Formula & Space group & Theory & Result \\
\hline
Mg2Co3Ni & R-3m & r2SCAN & average Mg Bader charge 1.58 e; average Co Bader charge -0.73 e; average Ni Bader charge -0.98 e \\
Na3LiNiSeO6 & C2 & r2SCAN+U & average Na Bader charge 0.86 e; average Li Bader charge 0.90 e; average Ni Bader charge 1.29 e; average Se Bader charge 2.79 e; average O Bader charge -1.26 e \\
RuNiY$_2$ & #225 & r2SCAN & average Y Bader charge 1.51 e; average Ni Bader charge -1.15 e; average Ru Bader charge -1.87 e \\
In$_4$Pd$_4$Ba$_3$ & #71 & r2SCAN & average Ba Bader charge 1.21 e; average Pd Bader charge -0.99 e; average In Bader charge 0.08 e \\
LuCuSn & P63mc & r2SCAN & average Lu Bader charge 1.57 e; average Cu Bader charge -0.65 e; average Sn Bader charge -0.92 e \\
Al$_3$Y$_{10}$Sb$_3$ & #189 & r2SCAN & average Y Bader charge 1.32 e; average Al Bader charge -2.23 e; average Sb Bader charge -2.08 e \\
C16H13NO3S2 & P21 & r2SCAN+rVV10 & average C Bader charge 0.02 e; average H Bader charge 0.11 e; average O Bader charge -1.32 e; average N Bader charge -1.41 e; average S Bader charge 1.80 e \\
Ti2TaAlC2 & P63/mmc & r2SCAN & average Ti Bader charge 1.44 e; average Ta Bader charge 1.90 e; average Al Bader charge -0.79 e; average C Bader charge -2.00 e \\
BiVSe2 & C2 & r2SCAN & average Bi Bader charge 0.40 e; average V Bader charge 1.37 e; average Se Bader charge -0.88 e \\
MgCaS$_2$ & #166 & r2SCAN & average Ca Bader charge 1.50 e; average Mg Bader charge 1.71 e; average S Bader charge -1.61 e \\
InAg & #187 & r2SCAN & average Ag Bader charge -0.20 e; average In Bader charge 0.20 e \\
Sc$_2$YB$_6$ & #191 & r2SCAN & average Y Bader charge 1.63 e; average Sc Bader charge 1.60 e; average B Bader charge -0.81 e \\
Ag2HgCl6 & P21/c & r2SCAN+rVV10 & average Ag Bader charge 0.85 e; average Hg Bader charge 0.94 e; average Cl Bader charge -0.44 e \\
CaNi$_3$P$_4$O$_{14}$ & #14 & r2SCAN+U & average Ca Bader charge 1.70 e; average Ni Bader charge 1.43 e; average P Bader charge 3.88 e; average O Bader charge -1.54 e \\
MgFeGe2O6 & C2/c & r2SCAN+U & average Mg Bader charge 1.77 e; average Fe Bader charge 1.51 e; average Ge Bader charge 2.45 e; average O Bader charge -1.36 e \\
Nb5Pd4Au & P4/mmm & r2SCAN & average Nb Bader charge 0.91 e; average Pd Bader charge -0.91 e; average Au Bader charge -0.93 e \\
NiRh$_2$Sb & #139 & r2SCAN & average Rh Bader charge -0.42 e; average Ni Bader charge 0.21 e; average Sb Bader charge 0.62 e \\
CaSr$_2$ & #8 & r2SCAN & average Sr Bader charge 0.47 e; average Ca Bader charge -0.82 e \\
MgNiPd2 & P4/mmm & r2SCAN & average Mg Bader charge 1.60 e; average Ni Bader charge 0.12 e; average Pd Bader charge -0.86 e \\
Ni3CuGa2 & P4/mmm & r2SCAN & average Ni Bader charge -0.24 e; average Cu Bader charge 0.00 e; average Ga Bader charge 0.37 e \\
Tl3PaPu3S8 & R-3m & r2SCAN+rVV10 & average Tl Bader charge 0.61 e; average Pa Bader charge 2.24 e; average Pu Bader charge 1.80 e; average S Bader charge -1.18 e \\
AcMoO4Br & C2/m & r2SCAN & average Ac Bader charge 2.38 e; average Mo Bader charge 2.75 e; average O Bader charge -1.10 e; average Br Bader charge -0.74 e \\
Y$_2$OC$_2$N$_4$ & #15 & r2SCAN & average Y Bader charge 2.23 e; average C Bader charge 1.72 e; average O Bader charge -1.42 e; average N Bader charge -1.62 e \\
SnAg$_2$SrS$_4$ & #23 & r2SCAN & average Ag Bader charge 0.38 e; average Sr Bader charge 1.61 e; average Sn Bader charge 1.59 e; average S Bader charge -0.99 e \\